Calculated properties

With PBE, we obtain for monoclinic ordered Zr<sub>0.5</sub>Ti<sub>0.5</sub>Si (P2<sub>1</sub>/m) (-0.5% biaxial strain in the (100) plane) a N(E) within ~0.2 eV of E<sub>F</sub> of 0.311 states/eV per atom, an elastic strain energy of 0.851 meV per atom and an average in-plane stress (σ<sub>xx</sub> + σ<sub>yy</sub>)/2 (tensile > 0) of -1.539 GPa. With PBEsol, we obtain for rhombohedral Bi<sub>2</sub>VCd (R-3m) a N(E) within ~0.2 eV of E<sub>F</sub> of 0.697 states/eV per atom and a ⟨v<sub>F</sub>⟩ of 3.468 10⁵ m/s. With rVV10, we obtain for ScGe2GaTe5 (P3m1) a N(E) within ~0.2 eV of E<sub>F</sub> of 0.419 states/eV per atom. With PBE, we obtain for rhombohedral Sn<sub>2</sub>Ag<sub>3</sub>Li<sub>3</sub> (R3m) (-1% uniaxial strain along [1-100]) a N(E) within ~0.2 eV of E<sub>F</sub> of 0.258 states/eV per atom, an elastic strain energy of -0.213 meV per atom and a σ (uniaxial, tension positive) of -0.078 GPa.